When SiMe3(OMe) adsorbed on TiN(111), with a full layer of O in the places of the next N, and H on one O in three (molecular adsorption, coverage 1.08 nm⁻²) is calculated with r2SCAN+rVV10 (remark: an idealized termination), the deformation energy of the surface is 0.05 eV, the deformation energy of the adsorbate is 0.05 eV, the interaction energy of the deformed adsorbate and surface is -0.99 eV and the nonlocal dispersion term of the adsorption energy is -0.42 eV.